Calculated properties

Calculations on gaseous MoCl3(NCMe)2 (name: bis(acetonitrile)trichloromolybdenum) with ωB97M-V//ωB97X-D3(BJ) (remark: not checked against measurements) yield a vertical ionization energy of 6.67 eV, an adiabatic ionization energy of 6.12 eV, an EA (vertical) of 0.71 eV, an adiabatic electron affinity (AEA) with the anion as a loose complex of fragments of 1.79 eV and an E(neutral) − E(anion) at the optimised anion geometry (weakly bound fragments) of 3.08 eV.